Simulation summary

crystal	system	method	remark	enthalpy minus the summed enthalpies of the isolated reactants, all at 298 K [kJ mol⁻¹]
product complex for the gas-phase ligand-exchange reaction GaH$_2$F + AlH$_3$ → GaH$_3$ + AlH$_2$F	S = 0	PW6B95-D3(BJ)//ωB97X-D3(BJ)	not checked against measurements	-202.4
reactant complex of the gas-phase protolysis TaH3Cp2 + HCOOH → TaH2(HCOO)Cp2 + H2	S = 0	PBE0-D3(BJ)//ωB97X-D3(BJ)	not checked against measurements	-40.8
the reactant complex of the gas-phase abstraction Rh(EtCp)(CO)2 + Br → Rh(cyclo[C(CHCH3)CHCHCHCH])(CO)2 + HBr	doublet	ωB97M-V//ωB97X-D3(BJ)	not checked against measurements	-110.3
reactant adduct in the vapor-phase ligand-exchange step WH(CH$_3$)$_5$ + BH$_3$ → WH$_2$(CH$_3$)$_4$ + BH$_2$CH$_3$	S = 0	r2SCAN-D4//ωB97X-D3(BJ)	not checked against measurements	-119.4
reactant-side complex (gas-phase oxidative addition, Pt(CH$_3$)$_2$ + H$_2$S → PtH(CH$_3$)$_2$(SH))	S = 0	PBE0-D3(BJ)//ωB97X-D3(BJ)	not checked against measurements	-83.3
reactant complex for gas-phase abstraction from Ta(CH$_3$)$_3$Cl$_2$ by CH$_3$ to give Ta(CH$_3$)$_3$Cl and CH$_3$Cl	spin multiplicity 2	PW6B95-D3(BJ)//ωB97X-D3(BJ)	not checked against measurements; strong spin-orbit coupling is left out	-3.1
product complex of the gas-phase ligand exchange Ti(CH3)2Cp2 + AlCl3 → Ti(CH3)Cp2Cl + Al(CH3)Cl2	S = 0	PBE0-D3(BJ)//ωB97X-D3(BJ)	not checked against measurements	-147.7
product complex for the gas-phase ligand-exchange reaction WCl$_5$ + Ga(CH$_3$)$_3$ → W(CH$_3$)Cl$_4$ + Ga(CH$_3$)$_2$Cl	spin multiplicity 2	r2SCAN-D4//ωB97X-D3(BJ)	not checked against measurements; strong spin-orbit coupling is left out	-124.1
product complex for the gas-phase ligand-exchange reaction NbH$_2$Cl$_3$ + AlH$_3$ → NbH$_3$Cl$_2$ + AlH$_2$Cl	S = 0	ωB97M-V//ωB97X-D3(BJ)	not checked against measurements	-154.1
reactant-complex minimum on the gas-phase potential energy surface for the protolysis HfCl$_4$ + HN(CH$_3$)$_2$ → Hf(N(CH$_3$)$_2$)Cl$_3$ + HCl	S = 0	ωB97M-V//ωB97X-D3(BJ)	not checked against measurements	-112.5
product complex of the gas-phase ligand exchange SiH3N(CH3)2 + In(CH3)3 → SiH2(CH3)(N(CH3)2) + InH(CH3)2	S = 0	r2SCAN-D4//ωB97X-D3(BJ)	not checked against measurements	-96.3
reactant adduct in the vapor-phase ligand-exchange step WH$_2$(O)F$_2$ + AlH$_3$ → WH$_3$(O)F + AlH$_2$F	S = 0	PW6B95-D3(BJ)//ωB97X-D3(BJ)	not checked against measurements	-156.0
reactant-complex minimum on the gas-phase potential energy surface for the protolysis SnCl$_4$ + CH$_3$CH(CH$_3$)OH → Sn(CH$_3$CH(CH$_3$)O)Cl$_3$ + HCl	S = 0	PBE0-D3(BJ)//ωB97X-D3(BJ)	not checked against measurements	-41.9
intermediate in the insertion TiCl$_4$(g) + GeH$_2$(g) → Ti(GeH$_2$Cl)Cl$_3$(g)	singlet spin state, has both the bonds the reaction breaks and those it forms, lies off the path	PBE0-D3(BJ)//ωB97X-D3(BJ)	not checked against measurements	-104.4
reactant complex of the gas-phase silylation Ir(acac)(CO)2 + Si2Cl6 → Ir(SiCl3)(CO)2 + SiCl3OC(CH3)(CHC(CH3)(O))	singlet; acac: acetylacetonate	PW6B95-D3(BJ)//ωB97X-D3(BJ)	not checked against measurements	-30.8
product complex for the gas-phase protonolysis reaction ScHBr$_2$ + H$_2$ → ScH$_2$Br + HBr	S = 0	PBE0-D3(BJ)//ωB97X-D3(BJ)	not checked against measurements	162.9